According to r2SCAN+rVV10, the orthorhombic PdGe(011)/rhombohedral RbDyO₂(0001) interface (remark: this method failed a lab check: work of separation) has a W_sep of 0.52 J/m2.
According to r²SCAN, the interface between V₅Si₃ and Si(110), with interfacial S has an interfacial energy γ of 1.23 J/m2.
At the r2SCAN+rVV10 level, Pnma ZrPtGe(001) on F-43m GaAs(111)B shows a shortest interfacial contact distance of 2.50 Å and an interface dipole of -0.71 eV.
At the r2SCAN+rVV10 level, the tetragonal YB₄(001)/tetragonal Ba₂HfS₄(001) interface (remark: this method failed a lab check: work of separation) shows a W_sep of 1.98 J/m2.
According to r2SCAN+rVV10, the tetragonal InGaAs₂(001) [zincblende (100)]/rhombohedral LaCuO₂(011̄2) interface has a W_sep of 0.89 J/m2, a shortest interfacial contact distance of 1.94 Å and an interface dipole of 1.64 eV.
According to r2SCAN with HSE06 band edges, the interface between LaIr₅ and Si(100) (remark: this method failed its lab check) has a Schottky barrier height for electrons of 0.50 eV and a Schottky barrier height for holes of 0.62 eV.
At the r2SCAN+rVV10 level, a film of Ce(001) on La-terminated La₂SiO₅(010) shows an interlayer distance at the interface of 1.89 Å.
At the HSE06 + SOC level, InP/In₀.₆₂₅Al₀.₁₈₇₅Ga₀.₁₈₇₅As, pseudomorphic on InP(001) shows a conduction-band edge of In₀.₆₂₅Al₀.₁₈₇₅Ga₀.₁₈₇₅As above that of InP of -0.169 eV, a valence-band edge of InP above that of In₀.₆₂₅Al₀.₁₈₇₅Ga₀.₁₈₇₅As of -0.359 eV, a calculated band gap E_g of InP of 1.384 eV and a calculated band gap E_g of In₀.₆₂₅Al₀.₁₈₇₅Ga₀.₁₈₇₅As of 0.856 eV.